Calculated properties

PBEsol on HSE06 geometries run on alpha-Al2O3 (space group R-3c, rhombohedral), technetium-for-aluminum substitution (TcAl), charge +2, spin 1, about C1 symmetry, nucleus: Al with 6 O at 1.79 to 2.12 Å, 2.88 Å from the atom with the most spin finished: ²⁷Al nuclear quadrupole coupling constant (NQCC) = -3.68 MHz, atomic spin population (Voronoi partitioning) = 0.005 electrons
r2SCAN on HSE06 geometries run on w-AlN, nitrogen-nitrogen pair (N(i)–N(i)), charge -1, spin 1/2, about C1 symmetry, nucleus: Al with 5 N at 1.93 to 2.04 Å, 2.04 Å from the atom with the most spin finished: ²⁷Al nuclear quadrupole coupling constant (NQCC) = -1.91 MHz, atomic spin population (Voronoi partitioning) = 0.014 electrons